First-principles data

| Compound | Space group | Case | Functional | Remark | Result | lab value |
|---|---|---|---|---|---|---|
| K4LiSn2N3 | P21 | - | r²SCAN | - | site magnetic moment (max.) 0.33 μB; magnetization 0.00 T; energy of the lowest non-ferromagnetic order relative to the ferromagnetic state -56 meV per magnetic atom | - |
| Bi2HgO6 | No. 136 | - | r²SCAN | - | modulus of rigidity (G) 45 GPa; E 122 GPa | - |
| NiCuAuSe | No. 71 | - | r2SCAN+rVV10 | - | E_form -0.05 eV/atom | - |
| BiFeO3 (bismuth ferrite) | No. 198 | (100) surface plane | r2SCAN+U | - | surface energy γ 0.62 J/m² | - |
| CoAu2Mo2Te5 | No. 2 | - | r2SCAN+rVV10 | the magnetic order is undecided | site magnetic moment (max.) 1.26 μB; magnetization 0.05 T; absolute DOS spin polarization at EF 55 %; energy of the lowest non-ferromagnetic order relative to the ferromagnetic state 4 meV per magnetic atom | - |
| Li3MnO4 (lithium manganate(V)) | No. 31 | - | r2SCAN+U | - | bulk modulus B0 71 GPa | - |
| InGaSnGe2Te | Pmma | (001) surface | r2SCAN+rVV10 | - | surface energy γ 0.73 J/m² | - |
| BiMn3O6 | No. 2 | - | r²SCAN | - | site magnetic moment (max.) 3.69 μB; magnetization 0.00 T; energy of the lowest non-ferromagnetic order relative to the ferromagnetic state -60 meV per magnetic atom | - |
| GaAlO3 | No. 148 | - | r²SCAN | - | modulus of rigidity (G) 127 GPa; E 325 GPa | - |
| Cu5NiAl6Se12 | No. 25 | - | r²SCAN | - | modulus of rigidity (G) 30 GPa; E 80 GPa | - |
| CuFeInO4 | No. 10 | - | r2SCAN+U | - | bulk modulus B0 172 GPa | - |
| AlPO4 (aluminum phosphate) | No. 65 | - | r²SCAN | - | bulk modulus B0 266 GPa | AlPO4 (berlinite, P3121): bulk modulus = 29.3 GPa (298 K, adiabatic, constant electric field) |